HISS predicts that O on As's site next to a vacancy of As in zinc-blende GaAs [F-43m] (net spin 1 μB at charge -1 and 0 μB at charge -2, in a metastable form at charge -1) (remark: one charge is never the lowest (negative U); the same atoms are lower as another defect; such values missed their lab check) has a vertical photoionization energy (electron release from charge -2) of 0.96 eV and a vertical emission energy if radiative (hole capture at charge -2) of 0.76 eV.
HSE06 ΔSCF on r2SCAN+rVV10 geometries predicts that a Cl atom (in Cl2S, which has no bond to the surface; bonded to S; one of 2 alike) of reacted SOCl2 (split into Cl2S (with no bond to the surface) and O (on Si)) on Cl–Si(100)(2×1) with one Si–Cl bond per dimer atom (adsorption density 0.85 nm⁻²) (remark: its lab check passed, but had no case like this; other products may be lower; less sure, as electrons probably drifted into a level that the hole pulls down) has a core-level Cl 2p3/2 binding energy (from the vacuum level of the adsorbate-free surface, calibrated to one measured line) of 205.37 eV.